{"compound": "CaMgIn4O8", "space_group": "No. 6", "method": "LDA", "remark": "doubtful: it includes the strain energy of another functional's geometry", "enthalpy of mixing ΔH_mix from the P21/m end members CaIn2O4 and MgIn2O4 [meV atom⁻¹]": 44.25}
{"compound": "ZrNbN2", "space_group": "P-6", "method": "HISS", "density of states N(E) averaged over approximately EF ± 0.4 eV [states/eV per atom]": 0.302}
{"compound": "BeCu2SnS4", "space_group": "No. 121", "method": "PET-OMat-S (machine-learned potential)", "remark": "without LO-TO splitting", "highest-frequency Γ mode without LO–TO splitting [cm-1]": 522}
{"compound": "ordered Ge0.25Si0.75", "space_group": "No. 63", "system": "-1.5% biaxial strain in the (001) plane", "method": "GW (G₀W₀@HSE06)", "theoretical band gap [eV]": 0.95}
{"compound": "barium hexafluorostannate (BaSnF6)", "space_group": "No. 225", "system": "+1.6% biaxial strain in the (001) plane", "method": "PBEsol+D3", "lowest zone-centre optic mode frequency (negative when imaginary) [cm-1]": 22.32}
{"compound": "NbTaW", "space_group": "Imma", "method": "r²SCAN", "theoretical band gap [eV]": 0.00}
{"compound": "ordered In0.25Al0.75As0.75P0.25", "space_group": "No. 6", "method": "HSE06", "theoretical lowest direct band-gap energy E_dir [eV]": 1.952}
{"compound": "MgZn4O5", "space_group": "R3m", "method": "GGA-PBEsol", "hole effective mass (harmonic mean over directions) [m0]": 0.546, "Hill-averaged shear modulus GH [GPa]": 40.69, "E_VRH [GPa]": 111.3, "C11 [GPa]": 214.8, "C12 [GPa]": 112.4}